gaseous Ru(chd)(CO)3 (name: tricarbonyl(1,3-cyclohexadiene)ruthenium) was studied in binary-encounter-Bethe (BEB) theory on G0W0 levels//ωB97X-D3(BJ) (remark: not checked against measurements), where its peak electron-impact total ionization cross section (TICS) equals 30.5 Å² and its energy of the electron-impact ionisation cross-section maximum equals 79 eV.
An O atom (neighbours Ga at 1.89 Å (which has 4 O), Zn at 2.02 Å (4 O), In at 2.24 Å (6 O), In at 2.35 Å (5 O); 3.54 Å from the defect) at an O vacancy with one H 3.7 Å away (charge +1; as H on metal; the missing O was bonded to 3 In and 1 Zn; the metals nearest to the vacant site are Zn at 1.6 Å, In at 2.1 Å, In at 2.6 Å, Zn at 3.0 Å and In at 3.0 Å) in a-InGaZnO (In:Ga:Zn = 5:1:3) was studied in DFT (r2SCAN) (remark: not checked against measurements; a learned potential made the glass; without the cell's charged background, about 0.2 eV higher per unit of positive charge; with the core hole its sign may differ), where its initial-state O 1s core-level binding energy shift relative to the O average in the defect-free film equals 0.09 eV and its change in the atom's initial-state O 1s binding energy on introducing the defect equals 0.73 eV.
Within r2SCAN+rVV10, SiMe4 adsorbed on hydroxylated monoclinic HfO2(001), with 7.6 bridging OH per nm² (molecular adsorbate, areal density 0.95 nm⁻²) (remark: not checked against measurements) is found to have an E_ad (negative values indicate attraction to the surface) of -0.53 eV.
The removal of one surface atom as SiBr2(g) on Br-covered Si(111) at 2.6 Br atoms/nm², starting from the clean (2×2) reconstruction with adatoms and rest atoms (simulation cell with a 1.53 nm² cross-section parallel to the surface) was studied in RPBE//r2SCAN+rVV10 (remark: not checked against measurements; an upper bound), where its energy cost of removal at the easiest site found, with any ligands abstracted from the surface equals 3.27 eV.
Within HSE06 ΔSCF on r2SCAN+rVV10 geometries, a C atom (in C4H9O; bonded to O and 3 C) of reacted tBuOH (split into C4H9O (on Zr) and H (on O)) on pristine (-111) facet of m-ZrO2 (surface coverage 0.75 nm⁻²) (remark: not checked against measurements; other products may be lower) is found to have a core-level C 1s binding-energy shift (relative to C bonded to O and 3 C in gaseous tBuOH) of -0.89 eV.
Within optB86b-vdW on r2SCAN geometries, migration of the Be interstitial in TiSi2 (Cmcm, no. 63) (a < c < b) (remark: not checked against measurements) is found to have a migration barrier E_m (∥ [001]) of 2.29 eV, a barrier to migration parallel to the (010) plane of 2.36 eV, a migration energy for three-dimensional diffusion of 2.53 eV and a highest saddle-point energy along the Be diffusion path relative to bulk Be of 3.93 eV.
polar o-ZrO2 with 6.25% of the cations replaced by Sn (epitaxially strained to the (111) plane of the polar phase at -2% biaxial strain, in its own lowest-energy orientation, single Zr30Sn2O64 SQS) was studied in DFT (r2SCAN) (remark: not checked against measurements), where its shortest lattice parameter of the pseudocubic cell equals 5.038 Å, its b_pc (a_pc ≤ b_pc ≤ c_pc) equals 5.055 Å and its largest of the three pseudocubic cell lengths equals 5.246 Å.
N_O near the a-Al2O3/a-InGaZn4O7 interface (2.2 Å deep in a-InGaZn4O7, measured from interface 1) was studied in DFT (r2SCAN) (remark: one site in one model; a metastable level in HSE06; the glass itself may hold the carrier; includes a wider rearrangement of the stack; the same calculation in HSE06 missed its lab check), where its +4/+3 trap level above the valence band edge of amorphous InGaZn4O7 equals 0.51 eV, its +3/+2 trap level above the valence band edge of amorphous InGaZn4O7 equals 0.36 eV and its +2/+1 trap level above the valence band edge of amorphous InGaZn4O7 equals 0.63 eV.
Within LAK on r2SCAN geometries, an O atom (bonded to 1 Ga and 3 Zn at 1.82 to 2.19 Å) in amorphous Ga-Zn mixed oxide with a molar Ga-to-Zn ratio of 1:2 (undefected host, quenched structure no. 4) (remark: such values missed their lab check; a learned potential made the glass) is found to have a ¹⁷O NMR quadrupolar coupling parameter C_Q of -2.32 MHz.
Within HSE06 ΔSCF on r2SCAN+rVV10 geometries, a surface N atom (bonded to 3 Si, and to B of the adsorbate; 0.4 Å above the adsorbate-free surface's top heavy atom) beside intact adsorbed BCl3 on β-Si3N4 (10-10) surface without adsorbates (surface coverage 0.76 nm⁻²) (remark: its lab check passed, but had no case like this; at best metastable, as a reacted form is lower; a bond of the surface opens) is found to have a binding energy E_b of the nitrogen 1s level with respect to the vacuum level of the surface without adsorbates (calibrated to one measured line) of 405.66 eV and a N 1s core-level shift with respect to the substrate line of 2.07 eV.
Within optB88-vdW//rev-vdW-DF2, RhH(CO)4 adsorbed on Rh(111) with an O precoverage of 10.2 nm⁻² (1.57 nm² of surface per periodic cell) (remark: the same calculation in rev-vdW-DF2 missed its lab check on clean surfaces; it may split as it lands; a bond is so stretched that an adsorbate may be little more than its pieces; an adsorbed state may be short-lived; the clean surface was searched harder than the layer; the clean surface's cell may differ in width) is found to have an adsorption energy relative to that on the clean surface (positive = destabilized) of 2.07 eV.
Re on Si's site in zinc-blende SiGe (F-43m) (an ordered alloy, in its lowest form at each charge) was studied in DD-r2SCAN (remark: not checked against measurements), where its lowest principal elastic dipole moment at charge 0 (positive sign: defect expands the lattice) equals 1.4 eV, its median of the three elastic dipole tensor eigenvalues for the defect with charge 0 (positive when the crystal tends to expand) equals 1.4 eV and its maximum eigenvalue of the elastic dipole tensor P_ij for q = 0 (positive = expansive) equals 2.8 eV.
Within r2SCAN on HSE06 geometries, Mn on Hf's site in HfSiO4 (I41/amd) (charge -1, spin 2, about C2v symmetry, nucleus: O with 1 Si at 1.63 Å, 1 Mn at 2.10 Å and 1 Hf at 2.21 Å, 2.1 Å from the atom with the most spin, mean of 2 alike) (remark: in a test radical the isotropic part was over 25% off the all-electron value) is found to have a ¹⁷O hyperfine coupling (A_xx + A_yy + A_zz)/3 of -10.1 MHz and an anisotropic part b of the ¹⁷O hyperfine interaction (A∥ = a_iso + 2b) of -0.71 MHz.
Within PBEsol ΔSCF on r2SCAN+rVV10 geometries, a C atom (bonded to 3 H and O; one of 2 alike) of intact adsorbed SiMe2(OMe)2 on bare Cu(111) (coverage 1.14 per nm²) (remark: not checked against measurements; the hole is probably overscreened in this small cell) is found to have a core-level C 1s binding-energy shift (relative to C bonded to 3 H and O in gaseous SiMe2(OMe)2, after adding the adsorbate-free surface's work function) of -0.64 eV.
Within DD-RSH-CAM, Co_i in trigonal Te (P3_121, no. 152) (remark: this charge state isn't settled) is found to have a Co–Te nearest-neighbour bond length for charge +1 of 2.71 Å.
Within PBE0-D4//rev-vdW-DF2, solid Mn(tmeda)(C4H14NSi2)2 (C4H14NSi2 has SMILES C[SiH](C)[N-][SiH](C)C) (P21/c phase, molecular solid, 4 formula units in each primitive cell) (remark: the same calculation in rev-vdW-DF2 missed its lab check on differences between like compounds) is found to have a static-lattice sublimation energy of 126.2 kJ/mol, a sublimation enthalpy at 298 K from the static energy with a −2RT correction of 121.2 kJ/mol and a static sublimation energy (D4 dispersion term only) of 132.9 kJ/mol.
Within r2SCAN+rVV10//rev-vdW-DF2, the reaction Si3H8* → SiH3SiH2SiH2* + H* on Si-terminated PtSi(011) (axes b < a < c) precovered with 6.3 Cl per nm² (1.58 nm² of surface per periodic cell) (remark: the same calculation in rev-vdW-DF2 missed its lab check on clean surfaces' barriers; the surface itself rearranges; it binds differently on the clean surface) is found to have a transition-state destabilisation relative to the clean surface, both energies referenced to the gas (positive = less stable) of 0.81 eV.
Within r2SCAN-D4//ωB97X-D3(BJ), the ligand redistribution Zr(CH3)F3(g) + Al(CH3)3(g) → Zr(CH3)2F2(g) + Al(CH3)2F(g) (remark: not checked against measurements) is found to have a H(products) − H(reactants) at 298 K of 27.9 kJ/mol.
Within r2SCAN ΔSCF on r2SCAN+rVV10 geometries, a C atom (in C2H6In; bonded to 3 H and In; one of 2 alike) of the adsorbed product of the step N-H* + InMe3 → N-InMe2* + CH4 on TiN(111) with NH adsorbed at 100% of the lattice positions that the next N atoms would occupy (surface coverage 1.08 nm⁻²) (remark: its lab check passed, but had no case like this; an idealized termination; the product may have lower forms; the hole is probably overscreened in this small cell) is found to have an E_B(C 1s) (E_F = 0, calibrated to one experimental line) of 284.62 eV.
Within r2SCAN+rVV10, CoCp(CO)2 adsorbed on a free monolayer of WS2 (molecular adsorbate, areal density 0.72 nm⁻²) (remark: not checked against measurements) is found to have an E_ad (negative values indicate attraction to the surface) of -0.53 eV.
An O atom (neighbours Ga at 1.84 Å (which has 4 O), Ga at 1.97 Å (3 O), In at 2.14 Å (6 O); 2.52 Å from the defect) at an O vacancy with one H 2.6 Å away (charge -1; as H on metal; the missing O was bonded to 1 In and 2 Ga; the metals nearest to the vacant site are Ga at 1.4 Å, In at 1.9 Å, Ga at 2.1 Å, Zn at 3.1 Å and Ga at 3.4 Å) in a-InGaZnO (In:Ga:Zn = 1:4:1) was studied in HSE06 ΔSCF on r2SCAN geometries (remark: not checked against measurements; a learned potential made the glass; metals trap two of the electrons, and in HSE06 such forms are almost never as stable as charge +1; without the cell's charged background, about 0.2 eV higher per unit of positive charge), where its ΔE_B(O 1s) with respect to the pristine-film O average equals -0.26 eV.
A C_O-C_O pair in alpha-Al2O3 (R-3c, no. 167) (charge -1, spin 1/2, about C1 symmetry, nucleus: O with 4 Al at 1.87 to 1.93 Å, 2.81 Å from the atom with the most spin) was studied in r2SCAN on HSE06 geometries, where its oxygen-17 quadrupole coupling constant (QCC) equals 2.12 MHz and its spin density integrated over the atom's Voronoi cell equals 0.017 electrons.
Within r2SCAN-D4/SMD//B3LYP-D4, aqueous-phase scission of the silicon–germanium bond in Si(OH)3-Ge(SiH3)3 (a molecular model for SiGe) by the HF2⁻ ion (3 extra explicit H2O, [etchant] = 1 M, associative pathway) (remark: this method missed its lab check; the change with temperature is unreliable; ωB97M-V's barriers for Ge and SiGe are far above those from measured etch rates) is found to have a log10 of the Eyring rate constant per bond (s⁻¹) at 80 °C and 1 M etchant of 5.5.
The reaction Co* + 2 Cl* + HBr(g) → CoClBr(g) + HCl(g) at the added Co atom (originally bonded to 4 Cl) on CoCl2(10-14) carrying one additional CoCl2 formula unit (simulation cell with a 1.49 nm² cross-section parallel to the surface) was studied in rev-vdW-DF2//r2SCAN+rVV10 (remark: r2SCAN+rVV10 missed its lab check on which materials etch), where its ΔE_overall per atom removed equals 1.13 eV.
Cl_O in cuprite (Cu2O) (total magnetic moment 1 μB for q = 0 and 0 μB for q = -1, metastable configuration at q = 0) was studied in DD-r2SCAN (remark: it has rearranged away from the named sites; one charge is never the lowest (negative U)), where its generalized coordinate change ΔQ, charge states 0/-1 equals 7.80 amu^½ Å and its maximum atomic displacement between charge states 0 and -1 equals 0.53 Å.
Within r2SCAN with semicore states, an O atom (bonded to 2 In and 1 Ga at 1.83 to 2.18 Å) in a-InGaZnO (In:Ga:Zn = 1:2:1) (undefected host, quenched structure no. 5) (remark: such values missed their lab check; a learned potential made the glass) is found to have a ¹⁷O NMR quadrupolar coupling parameter C_Q of 4.61 MHz.
Within HSE06 ΔSCF on r2SCAN+rVV10 geometries, a C atom (in C8H21N2Sn; bonded to 3 C and Sn) of the adsorbed product of the step O-H* + Sn(tBu)(NMe2)3 → O-Sn(tBu)(NMe2)2* + HNMe2 on SiO2(101) (α-cristobalite, single SiOH: 4.9 nm⁻²) (surface coverage 0.61 nm⁻²) (remark: its lab check passed, but had no case like this; the product may have lower forms) is found to have a binding energy E_b of the carbon 1s level with respect to the vacuum level of the surface without adsorbates (calibrated to one measured line) of 290.88 eV.
Si2H6 adsorbed on Si-terminated TaSi2(10-12) precovered with 7.9 Br per nm² (1.53 nm² of surface per periodic cell) was studied in rev-vdW-DF2 (remark: the surface itself rearranges; it may split as it lands; the layer has a lower arrangement that the search missed; may include a further rebuilding of the surface), where its net charge of the adsorbed species by Bader analysis equals 0.00 e, its ΔΦ (after minus before adsorption) equals 0.01 eV and its maximum harmonic vibrational wavenumber of the adsorbate equals 2163 cm⁻¹.
A vacancy of Se next to interstitial H in zinc-blende ZnSe (F-43m) (in its lowest form at each charge) was studied in DFT (r2SCAN) (remark: not checked against measurements), where its relaxation volume in charge state +1 with the Fermi level at the valence band maximum equals 1.0 Å³, its relaxation volume in charge state +1 with the Fermi level at the conduction band minimum equals 11.5 Å³, its (dE_f/dε_∥)_min over orientations, (001) biaxial strain, tension positive, q = +1, E_F = E_VBM equals -24 meV/%, its max. slope of formation energy vs. (001) biaxial tensile strain across orientational variants of the defect, q = +1, E_F = VBM equals 38 meV/%, its rate of change of the formation energy with uniaxial-stress tensile strain along [110], q = +1, Fermi energy at the valence band edge, lowest value over orientations equals -16 meV/% and its maximum strain derivative of the defect formation energy over orientations, uniaxial tension along [110], charge state +1, Fermi level at the VBM equals 55 meV/%.
Within scalar-relativistic Hartree-Fock, the Re + Os system (two neutral atoms in free space) (most stable electronic state found within the spin-unrestricted approach) (remark: unlike r2SCAN's) is found to have a number of spin-up minus spin-down electrons with the atoms 0.45 Å apart of 1, a number of spin-up minus spin-down electrons with the atoms 0.8 Å apart of 5, a number of spin-up minus spin-down electrons with the atoms 0.9 Å apart of 5, a number of spin-up minus spin-down electrons with the atoms 1 Å apart of 5, a number of spin-up minus spin-down electrons with the atoms 1.1 Å apart of 5 and a number of spin-up minus spin-down electrons with the atoms 1.2 Å apart of 5.
a freestanding (001)-oriented ZrO2 thin film 6 cation layers thick, cut from the ferroelectric orthorhombic Pca2_1 phase (c-axis polarization, (1×2) surface cell, passivated with 2 OH⁻ at the positive polar face and 2 H⁺ at the negative polar face, 1 La on Zr sites plus 1 H interstitials in a 53 Å² cell, dopants in the top cation layer at the positive polar face) was studied in LDA on r2SCAN+rVV10 geometries (remark: the same calculation in r2SCAN+rVV10 missed its lab check; includes a rearrangement of a face with the dopants in the middle), where its ΔE_seg referenced to the film's central layers (negative if exothermic) equals -1.162 eV per La.
Within DFT (r2SCAN), the Ti_Ru + N_i defect complex in Ru (P6_3/mmc, no. 194) (separated by 3.36 Å, 3 host atoms adjacent to both, 6 Ru around N, 96-site supercell) (remark: not checked against measurements) is found to have a pair binding energy (positive when binding is favorable) of 0.173 eV.